PBEsol run on PdSe2 (Pa-3), (111) surface, 10.9 Å film (remark: doubtful: it includes the strain energy of another functional's geometry) finished: surface energy = 0.7 J/m2
r2SCAN run on half-Heusler SnAuSc(110) surface, film thickness 11.3 Å (remark: doubtful: it includes the strain energy of another functional's geometry) finished: surface energy = 1.4 J/m2
SevenNet-l3i5 (machine-learned potential) run on alpha-GaLiO2(11-20) surface, film thickness 5.8 Å finished: surface energy = 1.3 J/m2
PBE run on monoclinic Ti3Zr2N5(100) surface (C2/m, #12), film thickness 18.0 Å finished: surface energy = 2.5 J/m2
PBEsol run on orthorhombic SiCO4(110) surface (C2221, #20), film thickness 13.3 Å finished: surface energy = 0.2 J/m2
PBE run on orthorhombic MoWN(110) surface (Imma, #74), film thickness 6.0 Å finished: surface energy = 2.6 J/m2
PW91 run on trigonal PtCs2C2(11-20) surface (P-3m1, #164), film thickness 11.5 Å (remark: doubtful: it includes the strain energy of another functional's geometry) finished: surface energy = 0.2 J/m2
PET-OMAD-S (machine-learned potential) run on trigonal WNb2CN2(11-20) surface (P3m1, #156), film thickness 7.4 Å finished: surface energy = 3.1 J/m2
MACE-MPA-0 (machine-learned potential) run on orthorhombic NiCoGeSi(010) surface (Pmc21, #26), film thickness 17.4 Å finished: surface energy = 2.1 J/m2
SCAN run on trigonal AlIn2Sb3(11-20) surface (P3m1, #156), film thickness 9.1 Å (remark: doubtful: it includes the strain energy of another functional's geometry) finished: surface energy = 0.5 J/m2
PET-OMAD-S (machine-learned potential) run on monoclinic Al5PAs3Sb(010) surface (Cm, #8), film thickness 4.1 Å finished: surface energy = 0.7 J/m2
LDA run on TaGeC2 (P63mc), (10-10) surface, 11.3 Å film finished: surface energy = 1.9 J/m2
LDA run on orthorhombic GaIn2As3(100) surface (Imm2, #44), film thickness 8.4 Å finished: surface energy = 0.7 J/m2
WC run on galena (PbS), (110) surface plane, film thickness 4.2 Å (remark: doubtful: it includes the strain energy of another functional's geometry) finished: surface energy = 0.3 J/m2
r2SCAN run on wurtzite InP(10-10) surface, film thickness 10.8 Å finished: surface energy = 0.6 J/m2 [expt.: InP (F-43m): surface energy 0.86 J/m² ((110) face, fracture surface energy)]
PBEsol run on trigonal AlIn2NP2(11-20) surface (P3m1, #156), film thickness 7.7 Å finished: surface energy = 0.7 J/m2
PBE run on trigonal SnO2(0001) surface (P3221, #154), film thickness 12.5 Å (remark: doubtful: it includes the strain energy of another functional's geometry) finished: surface energy = 0.7 J/m2
r2SCAN+rVV10 run on rhombohedral Ni3Ir(11-20) surface (R-3m, #166), film thickness 5.2 Å (remark: doubtful: it includes the strain energy of another functional's geometry) finished: surface energy = 2.9 J/m2
LDA run on rock-salt ZrN (Fm-3m), (001) surface, 13.8 Å film finished: surface energy = 1.8 J/m2
PET-OMAD-S (machine-learned potential) run on orthorhombic TiZrSi2(010) surface (Pmc21, #26), film thickness 15.4 Å finished: surface energy = 2.3 J/m2
r2SCAN+rVV10 run on marcasite-type FeSe2 (Pnnm), (010) surface, 8.7 Å film (remark: doubtful: it includes the strain energy of another functional's geometry) finished: surface energy = 1.4 J/m2
PW91 run on orthorhombic Al2Ni3Be(010) surface (Cmmm, #65), film thickness 12.0 Å (remark: doubtful: it includes the strain energy of another functional's geometry) finished: surface energy = 1.6 J/m2
PBEsol run on B1 TaC(110) surface, film thickness 11.1 Å (remark: doubtful: it includes the strain energy of another functional's geometry) finished: surface energy = 3.6 J/m2 [expt.: TaC (phase not stated): mean surface energy 1.29 J/m² (1373 K)]
CHGNet 0.3.0 (machine-learned potential) run on θ-Al2O3(110) surface (C2/m, #12), film thickness 5.7 Å finished: surface energy = 1.2 J/m2 [expt.: Al2O3 (phase not stated): mean surface energy 0.905 J/m² (polycrystal)]
PBEsol run on delta′-Ti2N (I41/amd), (001) surface, 8.8 Å film finished: surface energy = 2.2 J/m2
r2SCAN run on orthorhombic Ga2In3As5(100) surface (Imm2, #44), film thickness 4.2 Å finished: surface energy = 0.5 J/m2
PBEsol run on trigonal In2NP(11-20) surface (P3m1, #156), film thickness 3.8 Å finished: surface energy = 0.5 J/m2
PBEsol run on BAlN2 (P3m1), (11-20) surface, 5.7 Å film finished: surface energy = 0.8 J/m2
PBE run on orthorhombic RhRu3(010) surface (Pmmn, #59), film thickness 8.6 Å finished: surface energy = 2.5 J/m2
PBE run on Ga3AlAs4 (Cm), (010) surface, 8.1 Å film finished: surface energy = 0.5 J/m2
r2SCAN run on monoclinic InSc4N5(100) surface (C2/m, #12), film thickness 13.8 Å finished: surface energy = 3.4 J/m2
PBE run on trigonal Ti3CN2(10-10) surface (P-3m1, #164), film thickness 5.2 Å finished: surface energy = 3.0 J/m2